Computed values

Tl2WO6 (space group P321) by r2SCAN+rVV10 → volume 13 Å³/atom